First-principles data

crystal & symmetry & case & functional & remark & ⁶³Cu isotropic hyperfine constant [MHz] \\
\hline
wurtzite ZnO & P63mc & Cu on Zn's site next to S on O's site, charge 0, spin 1/2, about Cs symmetry, nucleus: Cu with 3 O at 1.91 to 2.12 Å and 1 S at 2.22 Å, part of the defect and with the most spin & r²SCAN on HSE06 geometries & transition-metal guests' couplings missed their lab check; much of the isotropic part may be the PAW potential's error; the orbital term is left out, and may be large & -161 \\
monoclinic HfO$_{2}$ & - & (Cu$_\text{i}$ + Ba$_\text{Hf}$) complex, charge 0, spin 1/2, about C1 symmetry, nucleus: Cu with 4 O at 1.90 to 1.93 Å and 2 Hf at 2.55 to 2.56 Å, part of the defect and with the most spin & r²SCAN on HSE06 geometries & transition-metal guests' couplings missed their lab check; much of the isotropic part may be the PAW potential's error; the orbital term is left out, and may be large & -356 \\